Simulation summary

* aqueous [Hf(NO2)(OH)3(H2O)2], distorted octahedral, singlet, ligand bound by 1 O; ligand, in any protonation state: nitrite: ωB97M-V/SMD//B3LYP-D4 with no outer waters Hf partial atomic charge (IAO) 1.71 e, q_IAO(NO2 ligand) -0.64 e, average IAO charge per water ligand 0.15 e, mean IAO partial charge on the OH ligands -0.46 e, partial charge on the most positive H atom from intrinsic atomic orbital analysis 0.441 e